{"compound": "CaGe2P2", "space_group": "R-3m, No. 166", "method": "r²SCAN+rVV10", "ΔH_f [eV/atom]": -0.50}
{"compound": "Si3As4", "space_group": "C2/m, No. 12", "method": "r²SCAN", "total magnetic moment per atom [Bohr magnetons per atom]": 0.00}
{"compound": "NaGaGeSi2As2", "space_group": "R3m, No. 160", "system": "temperature: 300", "method": "Boltzmann equation in PET-MAD, on a structure that the potential relaxed and DFT didn't", "average lattice thermal conductivity at 300 K from the Boltzmann transport equation with a machine-learned potential [W m⁻¹ K⁻¹]": 7.80, "κ_L along the highest-κ_L direction (BTE, MLIP, 300 K) [W m⁻¹ K⁻¹]": 10.87, "lowest directional lattice thermal conductivity at 300 K from the Boltzmann transport equation with a machine-learning interatomic potential [W m⁻¹ K⁻¹]": 1.66, "ratio of maximum to minimum directional lattice thermal conductivity at 300 K from the Boltzmann transport equation with a machine learning interatomic potential": 6.56, "average isotopically pure lattice thermal conductivity at 300 K (BTE, machine-learning potential) [W m⁻¹ K⁻¹]": 8.02, "phonon ⟨Γ/ω⟩ at 300 K (MLIP, BTE) [%]": 1.05}
{"compound": "InAl3P4", "space_group": "Pmn2_1, No. 31", "method": "HSE06", "computed smallest direct gap [eV]": 2.59, "bandgap calculated with spin–orbit coupling (SOC) [eV]": 2.41, "density ρ [g cm⁻³]": 3.06, "E_hull (compound itself excluded from the hull) [meV per atom]": 7}
{"compound": "(SF3)(BF4) (trifluorosulfonium tetrafluoroborate)", "space_group": "P2_12_12_1, No. 19", "method": "BSE on r²SCAN", "S K-edge linear dichroism [Mb]": 1.01, "BSE core-exciton binding energy of the first S K-edge peak [eV]": 7.7}
{"compound": "BeIn2GeN4", "space_group": "I-4", "method": "r²SCAN+rVV10", "computed energy gap [eV]": 1.44}
{"compound": "ScMgRhSn", "space_group": "F-43m", "method": "PBEsol", "shear elastic modulus [GPa]": 35, "modulus of elasticity [GPa]": 95}
{"compound": "BeIn4Se7", "space_group": "C2", "method": "r²SCAN", "bulk elastic modulus [GPa]": 33}
{"compound": "Cu13Al2SnS16", "space_group": "Cm", "system": "(001) surface", "method": "r²SCAN", "surface energy [J m⁻²]": 0.16}
{"compound": "Sm2CuFeO6", "space_group": "P21/c", "method": "r²SCAN+U", "bulk elastic modulus [GPa]": 182}
{"compound": "Re2RuB6", "space_group": "Cmcm, No. 63", "method": "Meep, on r²SCAN", "extinction ratio of the wire-grid polariser at a wavelength of 248 nm [dB]": 40.8, "TM transmittance of the wire-grid polarizer at 248 nm [%]": 39}
{"compound": "AgAl4", "space_group": "R-3m, No. 166", "method": "r²SCAN, from the Fermi surface", "average plasma frequency ω_p [eV]": 8.30}
{"compound": "Ti4Ag9C3", "space_group": "P2/m, No. 10", "method": "PBEsol", "density ρ [g cm⁻³]": 8.58, "E_hull (compound itself excluded from the hull) [meV per atom]": 30, "total DOS at the Fermi energy [per eV per atom]": 0.32}
{"compound": "TaVB2", "space_group": "Amm2", "method": "r²SCAN", "ΔH_f [eV/atom]": -0.87}
{"compound": "Ba4Hf3TaO12", "space_group": "Im-3m, No. 229", "method": "r²SCAN", "computed energy gap [eV]": 0.00}
{"compound": "In2GeTe", "space_group": "I-42d", "system": "temperature: 300", "method": "r²SCAN+rVV10", "c-axis phonon thermal conductivity κ_ph at T = 300 K (Boltzmann transport equation, r²SCAN meta-GGA) [W m⁻¹ K⁻¹]": 4.84}